Simulation summary

clean Cu2O(111) surface, etch step *Cu + *OH + HCl(g) → *Cu-Cl + H2O(g) (HCl turning OH into H2O; once the site has reacted with 1 HCl), 1.24 nm² cell by r2SCAN+rVV10 (remark: other bonds change too; the saddle covers only a later part of the step; the surface is metastable, as it has a lower form; charges from the smooth valence density) -> Bader effective charge of the reacting O atom at the reaction's saddle point -1.23 e, Bader effective charge of the reacting Cl atom at the reaction's saddle point -0.44 e, Bader effective charge of the reacting H atom at the reaction's saddle point 0.44 e